Calculated properties

1. Sc4RhPdGa2 (R-3m), Nb_Sc center (next to 4 Ga, 3 Pd and 1 Rh), 1-in-16 replacement: PET-OMAD-S (machine-learned potential) substitution energy 1.46 eV
2. Hf2N2O (P21/m), (010) surface, 6.8 Å film: HSE theoretical band gap 2.98 eV
3. CrB-type nickel monoboride, C_B center, 8.33% C substitution: r²SCAN lattice constant a 2.985 Å, lattice constant b 7.275 Å, lattice constant c 2.918 Å, mean distance from the doped site to its 2 nearest neighbours 1.607 Å, change in volume per atom 0.250 %
4. PbCdOCl2(010) surface (P21/c), 12.1 Å thick layer: r²SCAN electron affinity 3.36 eV
5. silver dicyanamide (Pnma), Te_Ag center, 1-in-8 replacement: GGA-PBEsol substitution energy 0.98 eV
6. La2Rh2Ga (Cmce): vdW-DF2 density of states within about 0.2 eV of the Fermi level 0.844 states/eV per atom
7. Hf6ZrCN6 (R3m), neutral V_Hf center (site 3 of 6), 42-atom supercell: rev-vdW-DF2 density of states within about 0.4 eV of the Fermi level 0.237 states/eV per atom
8. Ir2MnTe6, (010) film, about 8 Å thick, orientation given in the ordered crystal's axes, with ruthenium in place of the outermost iridium: r²SCAN net moment 0.31 μB/atom
9. Al2AsSb (Pmm2), neutral H_i center, 48-atom supercell: TM theoretical widest gap near the Fermi level 0.455 eV, theoretical gap between filled and empty levels 0.000 eV
10. V10Mo (C2/m): GGA-PBEsol (remark: without LO-TO splitting) top optical phonon 269 cm-1
11. Mg2SnSiAs4(100) surface (I-4), 9.0 Å thick layer: LDA (remark: doubtful: it includes the strain energy of another functional's geometry) surface energy 0.89 J/m2
12. Cu3Sc3SiSe8 (P-4): GGA-PBEsol theoretical band gap 1.10 eV
13. SrCuTeF (P4/nmm): HSE theoretical widest gap near the Fermi level 2.559 eV, theoretical gap between filled and empty levels 2.559 eV
14. YSbS3(010) surface (P21/m), 12.2 Å thick layer: BLYP theoretical smallest direct gap 1.557 eV
15. Zr5Zn(110) surface (P4/mmm), 6.7 Å thick layer: HSEsol (remark: doubtful: it includes the strain energy of another functional's geometry) surface energy 1.68 J/m2
16. Nb8Zr (C2/m): optPBE-vdW density of states within about 0.4 eV of the Fermi level 1.427 states/eV per atom
17. Zr2AuAg (I4/mmm): PET-MAD-S 1.6 (machine-learned potential) bulk modulus 106 GPa
18. Ti2Cr (I4/mmm), (101) surface, 14.5 Å film: BLYP (remark: doubtful: it includes the strain energy of another functional's geometry) surface energy 1.73 J/m2
19. Mn2AuC (R-3m): r²SCAN volume 12.2 Å³/atom
20. ScZrRuFe (F-43m), Ta_Zr center, 1-in-8 replacement: HSE (remark: doubtful) substitution energy -0.25 eV
21. ilmenite-type zinc metastannate (R-3), Cu_Sn center, 1-in-8 replacement: r²SCAN substitution energy 5.13 eV
22. Cu4ZrS4 (I-42m): LDA hole mass (harmonic mean over directions) 1.500 m_e
23. La2AuZnSi2 (P-6m2), (11-20) surface, 6.4 Å film: HSEsol (remark: doubtful: it includes the strain energy of another functional's geometry) surface energy 1.40 J/m2
24. Ga2Se2S3 (Cm): GGA-PBEsol volume 21.8 Å³/atom
25. PtAu4Ag (Cmc21), neutral V_Ag center, 36-atom cell, chemical potentials of the pure elements: r²SCAN defect formation energy 0.85 eV
26. Nb3Ru4Cu (I4/mmm): r²SCAN density of states within about 0.2 eV of the Fermi level 0.294 states/eV per atom
27. ZrTi2C3(110) surface (I4/mmm), 4.4 Å thick layer: HSE (remark: doubtful: it includes the strain energy of another functional's geometry) surface energy 1.71 J/m2
28. Rb2CaBr4 (C2/m), (100) surface, 12.2 Å film: r2SCAN+rVV10+SOC (remark: doubtful: it includes the strain energy of another functional's geometry) surface energy 0.21 J/m2
29. Hf3RhCo2Al3, (10-10) film, about 12 Å thick, orientation given in the ordered crystal's axes, with zirconium in place of the outermost hafnium: HISS theoretical band gap 0.00 eV
30. Ta4Ru(100) surface (I4/m), 3.6 Å thick layer: r2SCAN+D3(BJ) work function 4.08 eV
31. Cs4Li3AgTi2Te8 (C2): r²SCAN mean electron mass 1.72 m_e
32. AgTlO2 (R-3m), Au_Ag center, 25% Au substitution: HSE density of states within about 0.4 eV of the Fermi level 0.042 states/eV per atom